Computed values

bare Ir(111), C atom (in C4H10AlO; bonded to H, O and 2 C) of the adsorbed product of the step AlMe2(OiPr) → AlMe(OiPr)* + Me*, coverage 0.98 per nm² / RPBE ΔSCF on r2SCAN+rVV10 geometries (remark: not checked against measurements; the product may have lower forms) / core-level C 1s binding-energy shift (relative to C bonded to H, O and 2 C in gaseous AlMe2(OiPr), after adding the adsorbate-free surface's work function): -0.78 eV
N_O in the a-HfO₂/a-SiO₂ stack between TiN(001) contacts with 1.7 excess O per nm², 5.0 Å from the electrode's outer plane at interface 1 (with the amorphous HfO2), in the amorphous HfO2, at a site bonded to 4 Hf, 8.6×10¹³ per cm² / HSE (remark: one site in one model) / charge state at the electrode's Fermi level: -1 e / number of Bader electrons that the electrode gains from the defect: -0.44 / length of the N atom's shortest bond, to Hf: 2.180 Å / Bader charge of the N atom: -1.81 e
Ti(CH₃)Cl₃(ads) → Ti(CH₃)Cl₂(ads) + Cl(ads) on TiN(100) with mixed N/Ti termination / harmonic transition-state theory on RPBE//rev-vdW-DF2 / log10 of the forward rate constant in s⁻¹ (200 °C): 3.0 / log10 of the forward rate constant in s⁻¹ (300 °C): 4.9 / log10 of the forward rate constant in s⁻¹ (400 °C): 6.2 / log10 of the backward rate constant in s⁻¹ (300 °C, per site at unit coverages): 8.6 / log10 of the reaction probability per collision from the gas (300 °C): -0.6
the reaction SiH3CH3* → CH3* + SiH3* on Co/Si-terminated CoSi(100) precovered with 13.7 Si per nm², 1.17 nm² cell / r2SCAN+rVV10//rev-vdW-DF2 (remark: the same calculation in rev-vdW-DF2 missed its lab check on clean surfaces' barriers; the slab's lower magnetic state isn't used) / activation barrier from the adsorbed reactant: 1.74 eV / reverse activation barrier from the separately adsorbed products: 2.89 eV / energy of the transition state relative to the gas-phase reactant: 1.41 eV
amorphous 5:1:3 indium-gallium-zinc oxide, O atom (bonded to 2 In, 1 Ga and 1 Zn; 2.79 Å from the defect) at an O vacancy with one H 3.8 Å away (charge -1; as H on metal; the missing O was bonded to 1 Ga and 2 Zn; the metals nearest to the vacant site are In at 1.6 Å, In at 1.8 Å, Zn at 1.9 Å, Zn at 3.5 Å and In at 3.6 Å) / r²SCAN (remark: such values missed their lab check; a learned potential made the glass; it may ionize in a larger cell; metals trap two of the electrons, and in HSE06 such forms are almost never as stable as charge +1) / quadrupole coupling C_Q of ¹⁷O: 3.47 MHz / field-gradient asymmetry η: 0.55
wurtzite ZnO (P63mc), Si on Zn's site next to a vacancy of Zn, charge 0, C1 symmetry, local vibrational mode: the 5th highest of 5 found about its light atoms, mostly of atoms other than the defect's Si, in a phonon gap / r²SCAN (remark: its lab check passed, but had no case like this; further local modes may be missing) / harmonic wavenumber: 288 cm-1 / harmonic wavenumber (³⁰Si in place of ²⁸Si at the defect's Si): 287 cm-1
orthorhombic TiSi₂ (#70), Sb on the Si site / PBEsol on r2SCAN geometries (remark: not checked against measurements) / solution energy (against bulk Sb and bulk Si): 1.12 eV
Si2N2O (Cmc21), Bi on Si's site, charge -2, spin 1/2, about C1 symmetry, nucleus: O with 2 Si at 1.64 Å, 2.82 Å from the atom with the most spin / PBEsol on HSE06 geometries (remark: this charge is never the stable one) / isotropic ¹⁷O hyperfine coupling a: -5.17 MHz / axial ¹⁷O hyperfine coupling b (A∥ = a + 2b): -1.35 MHz / quadrupole coupling eQVzz/h of ¹⁷O: -5.32 MHz / net spin on the atom (in its Voronoi cell): 0.028 electrons